- O/Mo(110) (2×1), θ = 0.5 ML, threefold-hollow adsorption, one impact of a neutral 25 eV Ar atom, normal incidence, aimed at a point 0.1 Å from the middle of the widest gap between the top atoms, trajectory passing 1.57 Å from a Mo atom 0.1 Å below the top and 1.60 Å from a Mo atom 0.1 Å below the top, slab at 0 K, depth measured down from the host's highest atom, negative above it: r2SCAN molecular dynamics (remark: one trajectory, not a mean) kinetic energy of the slab (at 35.7 fs) 3.69 eV, kinetic energy of the slab (at 68 fs) 9.89 eV, kinetic energy of the slab (at 119 fs) 5.08 eV, kinetic energy of the slab (at 137 fs) 4.93 eV, kinetic energy of the slab (at 155 fs) 6.44 eV, kinetic energy of the slab (at 191 fs) 11.39 eV
- fluorinated monoclinic HfO2(-111) surface with 18.3 F atoms per nm², one impact of a neutral 75 eV Ar atom, normal-incidence trajectory aimed 0.1 Å off the highest atom (F), 0.08 Å from F at height 1.8 Å above the top and 0.69 Å from top-level Hf, slab at 0 K, depths from the highest host atom, positive downward: r2SCAN molecular dynamics (remark: one trajectory, not a mean) kinetic energy of the slab (at 0.7 fs) 0.00 eV, kinetic energy of the slab (at 4.1 fs) 0.00 eV, kinetic energy of the slab (at 7.5 fs) 0.03 eV, kinetic energy of the slab (at 11.1 fs) 1.79 eV, kinetic energy of the slab (at 14.6 fs) 15.09 eV, kinetic energy of the slab (at 16.5 fs) 22.74 eV